With r2SCAN, we obtain for In6NP5 (Pmm2, No. 25) a min. optical phonon freq. at Γ (imag. as negative) of 49.51 cm^-1. With HSE06, we obtain for HfPtO4 (I4_1md, No. 109) a min. optical phonon freq. at Γ (imag. as negative) of 94.12 cm^-1. Calculations on CsIrSe2 (R3m, No. 160) with PET-OMat-S (machine-learned potential) yield a min. optical phonon freq. at Γ (imag. as negative) of 55.27 cm^-1, a directionally averaged lattice thermal conductivity κL at 300 K of 4.354 W m⁻¹ K⁻¹, a 300 K lattice thermal conductivity (LTC) transverse to the c axis of 5.921 W m⁻¹ K⁻¹, a lattice thermal conductivity parallel to c (300 K) of 1.220 W m⁻¹ K⁻¹ and an orientation-averaged phonon thermal conductivity at 300 K for isotopically pure material of 4.449 W m⁻¹ K⁻¹. With MACE-MPA-0+D3(BJ) (machine-learned potential), we obtain for BiSb3P4S4 (P1, No. 1) a min. optical phonon freq. at Γ (imag. as negative) of 33.58 cm^-1.